Calculated properties

With r2SCAN with HSE06 band edges, we obtain for AuGa on AlN(000-1) (remark: this method failed its lab check) a ΦBn of 2.76 eV and a ΦBp of 2.85 eV. With HSE06 + spin-orbit coupling, we obtain for MgS0.75Te0.25/Hg0.6875Cd0.3125S on InP(001) a conduction band lineup (Hg₀.₆₈₇₅Cd₀.₃₁₂₅S measured from MgS₀.₇₅Te₀.₂₅) of -2.133 eV, a valence band lineup (MgS₀.₇₅Te₀.₂₅ measured from Hg₀.₆₈₇₅Cd₀.₃₁₂₅S) of -0.141 eV, a calculated Eg(MgS₀.₇₅Te₀.₂₅) of 3.087 eV and a calculated Eg(Hg₀.₆₈₇₅Cd₀.₃₁₂₅S) of 0.813 eV. Calculations on the tetragonal Sn(101)/trigonal Sm₂O₂S(0001) interface with r2SCAN+rVV10 (remark: this method failed a lab check: work of separation) yield a work per unit area to separate the interface into two free surfaces of 0.57 J m⁻². Calculations on the body-centered cubic K(110)/hexagonal TiB₂(101̄1) interface with r2SCAN+rVV10 yield a work per unit area to separate the interface into two free surfaces of 1.09 J m⁻², a closest atomic contact across the interface of 2.92 Å and a work function difference (K minus TiB₂) of -2.16 eV.